Calculated properties

* Al1 Pt4 Ti1 Zn2(0 0 1) surface (#123): DFT (PBEsol) surface formation energy 1.80 J/m2
* double perovskite Ca2CoTeO6: r2SCAN+U ρ 5.11 g cm⁻³, energy relative to the most stable decomposition products -16 meV per atom
* Bi2 La1 (#12): isotropic Eliashberg theory in PBEsol superconducting critical temperature Tc from the isotropic Eliashberg equations 0.1 K
* B4 Cr1 Nd1(1 1 0) surface (#55): r2SCAN meta-GGA work function φ 3.09 eV
* Mo2 Nb1 Tc3(10-11) surface (#164): r2SCAN+rVV10 surface formation energy 3.27 J/m2
* N3 W1 Y1 (#161): r2SCAN meta-GGA ΔEf -1.18 eV atom⁻¹
* Sc7Ti2TaN10 (P-1), (103) surface: r2SCAN meta-GGA surface formation energy 1.44 J/m2
* Be2 Mg1 S3 (#160): r2SCAN+rVV10 average volume per atom 16.0 Å³ per atom
* Ba2Sc2SnS6 (P-1): r2SCAN meta-GGA ΔEf -1.96 eV atom⁻¹
* O8 Ti3 Zr1 (#3): r2SCANh computed direct gap Eg^dir 4.09 eV, bandgap calculated with spin–orbit coupling (SOC) 4.08 eV, ρ 4.70 g cm⁻³, energy relative to the most stable decomposition products 29 meV per atom
* Ni1 O6 Si1 Te1(0001) surface (#149): r2SCAN+U surface formation energy 0.92 J/m2
* Sc3HfSi4O13N (C2/m): r2SCAN meta-GGA ρ 4.21 g cm⁻³, cohesive energy 6.85 eV atom⁻¹
* As4 Ga1 Ge1 In1 Zn1 (#82): HSE06 hybrid DFT average volume per atom 24.2 Å³ per atom
* Hg3 O12 Sr1 Ti4(2 1 1) surface (#204): r2SCAN meta-GGA surface formation energy 1.15 J/m2
* infinite-layer CaCuO2: HSE06 hybrid DFT (remark: or more, without spin-orbit coupling) HSE06 hole effective mass along the heaviest direction 50 m₀
* VWN3 (P63mc): a learned potential, on a structure that the potential relaxed and DFT didn't mean atomic volume of the structure optimised with a machine-learned potential and not with DFT 10.49 Å³ per atom, energy of formation ΔEf from a machine-learned interatomic potential at the geometry optimized with that potential rather than DFT -0.161 eV atom⁻¹, MLIP energy above competing phases (MLIP-relaxed structure, no DFT relaxation) 510 meV per atom
* Cu6CdZn5 (P-3m1): r2SCAN meta-GGA ρ 8.71 g cm⁻³, cohesive energy 2.71 eV atom⁻¹, DOS at EF 0.228 per eV per atom
* Cs1 I6 Ta1(2 0 -3) surface (#15): r2SCAN+rVV10 surface formation energy 0.19 J/m2
* (NO)(BF4) (P212121), (001) surface: r2SCAN+D3 surface formation energy 0.18 J/m2
* KCu3O2 (C2/m): HSE06 hybrid DFT average volume per atom 18.8 Å³ per atom
* Ge1 Ni1 S1 (#31): r2SCAN+rVV10 rigidity modulus 79 GPa, modulus of elasticity 197 GPa
* potassium hexafluoronickelate (#225): HSE06 hybrid DFT computed bandgap energy 4.56 eV
* Zn4SiO6 (I-4), carriers: electrons: a model fitted to full electron-phonon transport (PBEsol, on bands fitted to HSE06's) peak directionally averaged thermoelectric power factor for electrons, predicted by a model fit to full matrix elements 2.5 μW/(cm K²)
* Cd1 Cu2 S1 Se3 Si1 (#8): HSE06 hybrid DFT computed bandgap energy 1.68 eV
* F1 N2 Nb2 O1 (#12): r2SCAN meta-GGA net spin moment 0.00 Bohr magnetons per atom
* Hg2CdZnSe4 (I-42m): r2SCAN+rVV10 ρ 6.87 g cm⁻³, energy relative to the most stable decomposition products 20 meV per atom, cohesive energy 2.41 eV atom⁻¹
* Cl2 Cs1 F1 (#62), wavelength: 193: HSE06 hybrid DFT optical birefringence at a wavelength of 193 nm based on the HSE06 electronic structure 1.389
* Cu4 Zn1 (#87): r2SCAN meta-GGA ΔEf -0.06 eV atom⁻¹
* Be1 Pt6 Rh1 Si1 Ti1 (#107): r2SCAN meta-GGA ρ 15.48 g cm⁻³, energy relative to the most stable decomposition products 26 meV per atom, cohesive energy 6.03 eV atom⁻¹, DOS at EF 0.37 per eV per atom
* Ag1 As1 Mg1(1 0 0) surface (#216): r2SCAN meta-GGA work function φ 4.04 eV
* Cr4Ti5GeO18 (P1): r2SCAN+U min. optical phonon freq. (Γ point) 129 cm-1
* Al3 Ga1 Li1 P3 Se2 (#36): r2SCANh average volume per atom 21.4 Å³ per atom